Calculated properties

GGA-PBEsol gives the band of the Si-O stretch of OH bonded to Si (mixed with the motion of the slab's own bonds; the higher in wavenumber of 2 such; one mode per cell) at the reacting site after the step O-H* + Hf(MeCp)2Me(OMe) → O-Hf(MeCp)2(OMe)* + CH4 on α-cristobalite SiO2(101) with 4.9 single silanols per nm² (1.6 nm² cell) (remark: not checked against measurements; the product may have lower forms; rough, from few k-points) an infrared intensity per cell, sum of the two in-plane polarizations of 18 km/mol.
B3LYP-D4/C-PCM predicts that the fourth transition state in the aqueous cleavage of the Si-O bond of Si(OH)3-OSiH3 (a cluster model of SiO2) by water (helped by HF) (3 further explicit waters, etchant at 1 mol/L, associative path; at this point: Si-O breaks) has a length of the Si–O bond to the leaving group of 2.195 Å and an absolute value of the imaginary frequency of 120 1/cm.
rev-vdW-DF2//r2SCAN+rVV10 predicts that an inhibitor layer of thiophene (bound by thiophene → C4H4S*) on clean (0001) surface of ruthenium (lateral cell area: 1.57 nm²) (remark: r2SCAN+rVV10 missed its lab check on layers' densities and losses) has a differential reaction energy per molecule between coverages of 0 and 0.6 nm⁻² of -3.84 eV, a differential reaction energy per molecule between coverages of 0.6 and 1.3 nm⁻² of -3.62 eV and a differential reaction energy per molecule between coverages of 1.3 and 1.9 nm⁻² of -3.57 eV.
r2SCAN+rVV10 gives C on S's site beside a vacancy of S in the same plane in free-standing monolayer 2H-MoS2 (remark: a lower bound, as the guest's own compounds aren't counted; not checked against measurements) an E_form (neutral), Mo-rich, C from graphite of 4.11 eV and an E_form (neutral), S-rich, C from graphite of 6.89 eV.
ωB97X-D3(BJ) predicts that gaseous CrCp⁺ (quintet, cation of: (cyclopentadienyl)chromium) has a minimum Cr–C distance between central atom and ligand of 2.205 Å and a largest Cr–C separation between centre and ligand of 2.268 Å.
harmonic transition-state theory on RPBE//rev-vdW-DF2 gives the reaction CH3NC(CH3)NC* → CH2NC(CH3)NC* + H* on Ir(111) a log10 of the rate constant of the forward reaction in s⁻¹ at 200 °C of 6.9, a log10 of the rate constant of the forward reaction in s⁻¹ at 300 °C of 7.9, a log10 of the rate constant of the forward reaction in s⁻¹ at 400 °C of 8.7 and a log₁₀(k_−1/s⁻¹), reverse step, per site with θ = 1 for each reacting adsorbate, T = 300 °C of 5.2.
r2SCAN+rVV10 predicts that SiH4 at the H-terminated 4H-SiC(000-1) surface, one H atom per topmost C (associative (non-dissociative) adsorption at 1.02 nm⁻²) has a shortest nonbonded Si···H distance between adsorbate Si and surface H of 3.19 Å and a maximum adsorption-induced Si–H bond length change of 0.001 Å.
r2SCAN-D4//ωB97X-D3(BJ) gives the gas-phase ion-pair formation e⁻ + TiCp2 → TiCp⁺ + Cp⁻ + e⁻ (remark: not checked against measurements) a thermochemical threshold at 0 K of 8.52 eV.